Simulation summary

[PBEsol ΔSCF on r²SCAN+rVV10 geometries] silanol-terminated SiO2 (α-cristobalite, (101) face) with 4.9 single ≡Si–OH sites per nm², O atom (in C8H19MoN2O; bonded to H and Mo; accepting an H bond from O) of the adsorbed product of the step O-Mo(NtBu)2(NMe2)* + H2O → O-Mo(NtBu)2(OH)* + HNMe2 (earlier: Mo(NtBu)2(NMe2)2 binds at O-H and loses NMe2 as HNMe2), at a coverage of 0.61/nm² (remark: its lab check passed, but had no case like this; the product may have lower forms): O 1s XPS binding energy referred to the vacuum level of the surface before adsorption and calibrated to a single measured peak = 537.76 eV, O 1s relative binding energy (substrate line set to zero) = -0.18 eV